Calculated properties

Within PBEsol+D3(BJ), tetragonal Cs2AlCl5 (No. 123) is found to have an elastic constant C33 of 57.50 GPa, an elastic constant C44 of 14.70 GPa, a Poisson's ratio (Hill average) of 0.233, a longitudinal speed of sound in a polycrystal of 3.270 km/s, a transverse speed of sound in a polycrystal of 1.929 km/s and an elastic Debye temperature of 205.7 K.
rhombohedral In2Al5As5Sb2 (No. 160) was studied in PET-MAD-S 1.6 (machine-learned potential), where its lowest optical phonon at the zone centre (negative if imaginary) equals 27.68 cm⁻¹, its mean lattice thermal conductivity at 300 K equals 16.26 W/(m K), its lattice thermal conductivity across the c axis at 300 K equals 19.45 W/(m K), its lattice thermal conductivity along the c axis at 300 K equals 9.894 W/(m K) and its mean lattice thermal conductivity at 300 K with a single isotope of each element equals 16.33 W/(m K).
Within PET-MAD-S 1.6 (machine-learned potential), rhombohedral Al5B2P2As5 (No. 160) is found to have an elastic constant C44 of 46.89 GPa, a Poisson's ratio (Hill average) of 0.239, a Vickers hardness (empirical estimate) of 7.849 GPa, a longitudinal speed of sound in a polycrystal of 6.497 km/s, a transverse speed of sound in a polycrystal of 3.804 km/s and an elastic Debye temperature of 465.9 K.
Within BEEF-vdW, rhombohedral Ti3W2 (No. 166) is found to have a formation energy of 0.00 eV per atom.
Pt3NbSe2Te6 (P3m1) was studied in r2SCAN-L (remark: doubtful: it includes the strain energy of another functional's geometry), where its formation energy equals -0.16 eV per atom.
Within PBEsol, tetragonal Cs2HgSiSe4 (No. 121) is found to have an elastic Debye temperature of 133.2 K.
Within PBEsol, rhombohedral LaCuSe2 (No. 166) (remark: without LO-TO splitting) is found to have a highest zone-center phonon frequency of 325 cm⁻¹.
rhombohedral CdSiF6 (No. 148) was studied in r2SCAN (remark: doubtful), where its hole mass (harmonic mean over directions) equals 2.662 m_e.